DFT results

pair of neutral Ne and Hf atoms in vacuum, lowest electronic state found, unrestricted calculation / scalar-relativistic Hartree-Fock (remark: unlike r2SCAN's) / N↑ − N↓ at 0.8 Å separation 4 / N↑ − N↓ at 0.9 Å separation 4 / N↑ − N↓ at 1 Å separation 2 / N↑ − N↓ at 1.1 Å separation 2 / N↑ − N↓ at 1.2 Å separation 2 / N↑ − N↓ at 1.3 Å separation 2
β-ZrF₄(100) slab with one ZrF₄ unit added, ligand transfer F* + TiCl4 → Cl* + TiFCl3, which hands Cl to the added Zr atom (originally bonded to 6 F), A = 1.54 nm² per surface cell / r2SCAN+rVV10 (remark: the saddle may be that of another motion) / zero-point vibrational energy correction to the barrier from the adsorbed state -0.01 eV / ZPE correction to ETS (referenced to separated reactants) 0.03 eV
bare W(110) surface, reaction [I]* + Hf(NMe2)4 → NMe2* + [I]Hf(NMe2)3 (Hf(NMe2)4 = tetrakis(dimethylamido)hafnium) at a full inhibitor layer of iodoethane (bound by EtI → C2H4* + I* + ½ H2; 2.7 per nm²), slab cell with a surface area of 1.48 nm² / rev-vdW-DF2//r2SCAN+rVV10 (remark: not checked against measurements; an unconfirmed saddle) / apparent activation energy relative to the separated reactants 1.04 eV / barrier height measured from the adsorbed state 1.72 eV
orthorhombic TiSi (201) surface in Pnma, #62, outer planes as cut: Ti/Ti/TiSi/Si at depths of 0.0/0.1/0.7/1.3 Å, axes: 6.5 × 3.6 × 5.0 Å / optB88-vdW//rev-vdW-DF2 (remark: not checked against measurements) / specific surface energy (at mid-range chemical potentials) 2.70 J m⁻²
AlClI surface species on an Al₃Ta(110) slab with aluminum termination / rev-vdW-DF2 / net Bader charge of the adsorbate -0.43 e / ΔΦ_ads at an area of 1.4 nm² per adsorbate 0.18 eV / highest adsorbate normal-mode frequency (harmonic approximation) 402 cm-1
4H-SiC in P6₃mc, #186, Pt_C defect, Wyckoff 2a site, 4-fold coordinated by Si, mean neighbour distance 1.89 Å / r2SCAN with HSE06 band edges (remark: spin-orbit coupling matters here, and is left out; less sure for a partly filled d or f shell; the host's gap may be too narrow) / transition level ε(2+/+) measured from the VBM 2.09 eV / transition level ε(2+/+) measured down from the CBM 1.05 eV / transition level ε(+/0) measured from the VBM 2.38 eV / transition level ε(+/0) measured down from the CBM 0.76 eV
an extra Ga atom in amorphous Al2O3, mean over cells' lowest sites / r2SCAN+rVV10 on r2SCAN geometries (remark: not checked against measurements; a learned potential made the glass; charge or spin leaves the guest in some cells) / transition level ε(+/0) measured from the VBM 3.92 eV
wurtzite CoO(0001) with 5.7 bridging OH per nm² (a model of cobalt's native oxide), reaction O-H* + Ru(tmm)(CO)3 → O-Ru(CO)3(tmm·H)* (Ru(tmm)(CO)3 = tricarbonyl(trimethylenemethane)ruthenium) at a full inhibitor layer of acetylacetone (enol) (bound by Hacac + OH* → C5H7O2* + H2O; 2.8 per nm²), less one molecule per cell,, 1.40 nm² cell, gas at 10 Pa / transition-state theory on rev-vdW-DF2//r2SCAN+rVV10 (remark: not checked against measurements; from a constrained structure, not a true saddle; the true top may be higher; this method nearly closes the oxide's gap; with estimated vibrations) / base-10 logarithm of the unimolecular rate constant from the adsorbed state in s⁻¹ at 250 °C -2.9
amorphous indium gallium zinc oxide with an atomic ratio of In:Ga:Zn = 5:1:3, O atom (neighbours Ga at 1.85 Å (which has 4 O), Zn at 1.97 Å (4 O), In at 2.11 Å (5 O), Zn at 2.46 Å (3 O); 3.19 Å from the defect) at an O vacancy (charge 0; the missing O was bonded to 2 In and 2 Zn; nearest metals Zn at 1.7 Å, Zn at 1.8 Å, In at 2.4 Å, In at 2.7 Å and Zn at 2.7 Å) / r2SCAN with half a core hole (remark: such values missed their lab check; a learned potential made the glass) / change in oxygen K-edge X-ray absorption onset energy from that of the same atom without the defect -0.54 eV / O K-edge absorption centroid shift relative to the same atom without the defect -0.07 eV
wurtzite-structure AlN containing 4.17 at.% calcium and 4.17 at.% tin relative to total cations, cell and ions relaxed to zero stress, single Al₄₄Ca₂Sn₂N₄₈ SQS cell / r2SCAN+rVV10 (remark: this method missed its lab check) / squared thickness-mode coupling factor k_t² 7.5 %
Si, P_Si defect / DD-RSH-CAM (remark: a further charge may be stable; this method missed its lab check) / upper limit of the stable charge-state range 1 e / minimum stable charge q_min 0.00 e
model native oxide of Mo: a-MoO₃, 4.1 OH nm⁻², MoO2Cl2 adsorbed on a full inhibitor layer of 3-hexyne (bound by hexyne + H* → C6H11*; 2.7 per nm²), less one molecule per cell,, slab cell with a surface area of 1.46 nm² / transition-state theory on rev-vdW-DF2//r2SCAN+rVV10 (remark: not checked against measurements; one patch of a glass that a learned potential made; with estimated vibrations) / log10 of the rate coefficient for molecular desorption in s⁻¹ at 250 °C 13.0
oxygen vacancy in 4:1:1 amorphous In-Ga-Zn oxide (In:Ga:Zn cation ratio) / HISS (remark: a learned potential made the glass; leaves out levels buried in the valence band; some of its traps are shallow in r2SCAN, and may ionise in a larger cell) / site-to-site standard deviation of the filled Kohn-Sham defect level, q = 0 0.46 eV
interstitial carbon near the 4H-SiC(112̄0)/SiO₂ interface, 4.7 Å into the amorphous SiO2 from interface 1, bonded to 2 O + 1 Si at charge +2, bonded to 1 O + 2 Si at charge -2, Fermi level at the VBM of 4H-SiC, against graphite / HISS (remark: one site in one model; not converged with the cell's size; not checked against measurements) / ΔEf, charge state -1 7.52 eV / ΔEf, charge state -2 11.66 eV
NH₃* + F* → NH₂* + HF* on Al-terminated θ-CuAl₂(001) / RPBE//rev-vdW-DF2 / reaction barrier referenced to the separately adsorbed reactants 1.75 eV
monoclinic Al₇BN₈ in Cm, #8, Asᵢ defect, ordered phase of the alloy / DFT-HSE06 (remark: a lower state may be missing; this method missed its lab check on levels) / ZPL energy for electron capture by the +2 charge state 2.64 eV / lattice reorganization energy λ (e⁻ capture, initial q = +2) 0.93 eV / mean phonon energy of the q → q − 1 electron-capture transition with q = +2 89 meV / configuration-coordinate crossing-point barrier for electron capture by the +2 charge state 0.78 eV / photoluminescence peak energy for radiative recombination of a conduction-band electron with the defect in charge state +2 1.71 eV / emission bandwidth at 300 K for electron capture by a center of charge +2 0.70 eV